* (1-102) face of alpha-phase Al$_{2}$O$_{3}$, hydroxylated to 4.1 terminally bound and 4.1 bridge-bonded OH per nm², surface Al atom (bonded to 6 O; 1.6 Å below the adsorbate-free surface's top heavy atom) beside reacted H2S (split into SH (on Al) and H (on O)), θ = 0.82 nm⁻²: r²SCAN ΔSCF on r²SCAN+rVV10 geometries (remark: its lab check passed, but had no case like this; its calibration, in a metal, may not carry over; other products may be lower) Al 2p3/2 binding energy (referenced to the vacuum level of the adsorbate-free surface, calibrated to one measured line) 79.23 eV